Simulation summary

reaction H2* → 2 H* on Al/Ir-terminated IrAl(110) precovered with 3.9 Al per nm², supercell area of 1.02 nm²
functional: rev-vdW-DF2
remark: not checked against measurements
energy change of the surface reaction, each species adsorbed on its own: -1.17 eV

single Pb adatom on monolayer WSe2
functional: transition-state theory on r2SCAN+rVV10
remark: this method missed its lab check on barriers
hopping rate per path in the easiest direction at 25 °C: 2.6e+07 s⁻¹
hopping rate per path in the easiest direction at 100 °C: 1.7e+08 s⁻¹
hopping rate per path in the easiest direction at 250 °C: 1.5e+09 s⁻¹
hopping rate per path in the easiest direction at 400 °C: 5.1e+09 s⁻¹

(111) face of silicon in which each topmost atom carries one CH3, F atom (bonded to C of the surface) of reacted ClF3 (split into ClF (with no bond to the surface), CH3F (with CH3 from the slab, with no bond to the surface) and F (on Si)), 0.87 nm⁻² coverage
functional: PBEsol ΔSCF on r2SCAN+rVV10 geometries
remark: not checked against measurements; other products may be lower; less sure, as electrons probably drifted into a level that the hole pulls down
F 1s chemical shift referenced to gas-phase ClF3, mean of 3 F bonded to Cl: -1.62 eV

(0001)-cut slab of B4 (wurtzite, P63mc) AlN with 6 cationic layers and vacuum on both sides, 2 H⁺ on the negative surface balanced by as many NH2⁻ on the positive surface, adsorbed in a 33 Å² (2×2) cell
functional: r2SCAN+rVV10
remark: not checked against measurements; unsure, as the film's gap is nearly or fully closed in r2SCAN+rVV10; includes the effect of the field from its faces' net charge; the bare film is only metastable
ΔE per surface charge pair added by NH3 uptake, vs. the bare slab (negative if favorable): -5.332 eV